compound, system, method, remark, result
"SrTiO3 (perovskite, 8 f.u.) with Y-for-Sr substitution (×2) and Sr vacancy (×1)", "lowest arrangement found, stress-free, space group Pmm2", r2SCAN+rVV10, not checked against measurements, effective number of nearest neighbors around Y 8; maximum displacement d_max of Y from its ideal site 0.76 Å; average distance from Ti to its bonded neighbors 1.925 Å; shortest Ti bond length 1.821 Å; effective number of nearest neighbors around Ti 5.2; maximum displacement d_max of Ti from its ideal site 0.23 Å
"tetragonal (P42/nmc) ZrO2 with Y on 6.25% of the cation sites, Si on 3.12% of the cation sites and compensating vacancies on 1.56% of the O sites", "stress-free, one quasi-random Zr29Y2SiO63 cell", r2SCAN+rVV10, -, effective coordination number around Y 7.6; mean bond length at Y sites 2.311 Å; effective coordination number around Zr 6.6; mean bond length at Zr sites 2.149 Å; effective coordination number around Si 4.0; mean bond length at Si sites 1.644 Å
Y-doped antipolar orthorhombic Pbca ZrO2 with 6.25% Y on the cation sites and 1.56% charge-compensating O vacancies on the O sites, "clamped to the polar phase's (111) plane at +2% biaxial strain, in its own lowest orientation, one quasi-random Zr30Y2O63 cell", r2SCAN+rVV10, -, effective coordination number around Y 6.4; mean bond length at Y sites 2.280 Å; effective coordination number around Zr 6.7; mean bond length at Zr sites 2.159 Å; effective coordination number around O 3.4; mean bond length at O sites 2.163 Å
monoclinic (P21/c) Hf0.5Zr0.5O2 with Y on 6.25% of the cation sites and compensating vacancies on 1.56% of the O sites, "clamped to the polar phase's (111) plane at +2% biaxial strain, in its own lowest orientation, one quasi-random Hf15Zr15Y2O63 cell", r2SCAN+rVV10, -, effective coordination number around Y 6.8; mean bond length at Y sites 2.263 Å; effective coordination number around Hf 6.6; mean bond length at Hf sites 2.121 Å; effective coordination number around Zr 6.6; mean bond length at Zr sites 2.135 Å